First-principles data

[r2SCAN+DMFT at 600 K with a fixed double counting] SnPd5Mn2 in #55: resistivity's change with a tenth of the assumed scattering rate = 43 %, paramagnet's power factor at 600 K by DMFT = 4.4 μW/(cm K²), paramagnet's electronic thermal conductivity at 600 K by DMFT = 10.5 W/(m K)
[r2SCAN+DMFT at 600 K with a fixed double counting] Fe3GeTe2 in P63/mmc, double counting: fixed, bands: r2scan, kelvin: 600: resistivity's change with a tenth of the assumed scattering rate = 6 %, paramagnet's electronic thermal conductivity at 600 K by DMFT = 5.5 W/(m K)